First-principles data

Formula  Space group  Case  Functional  Lowest optical phonon at the zone centre (negative if imaginary) [cm⁻¹]
CrF₂ (chromium difluoride)  P2₁/c, #14  (100) in-plane biaxial strain of -1.2%  PBE+D3(BJ)  66.71